formula & symmetry & system & functional & result \\
\hline
orthorhombic ordered PbS$_{0.125}$Se$_{0.75}$Te$_{0.125}$ & Cmmm, #65 & $\mathrm{Sb_{Se}}$ defect (site 2 of 2), substituted fraction x = 1/12 & MS-PBEl & calculated gap between the highest occupied and lowest unoccupied levels 0.000 eV \\
wurtzite-stannite MgCu$_2$SiS$_4$ & - & $\mathrm{Rh_{Cu}}$ defect, substituted fraction x = 1/8 & hybrid DFT (HSE06) & calculated gap between the highest occupied and lowest unoccupied levels 2.008 eV; total spin magnetic moment of the cell 2 μ_B; largest single-site spin moment (m$_{max}$) 1.347 μ_B \\
PbCdSn2Se4 & Pm & neutral Sn vacancy (site 2 of 2), 32-atom cell & DFT (LDA) & calculated gap between the highest occupied and lowest unoccupied levels 0.000 eV \\
trigonal ZrSnPtSe$_6$ & P3m1, #156 & - & DFT (LDA) & calculated gap between the highest occupied and lowest unoccupied levels 0.000 eV \\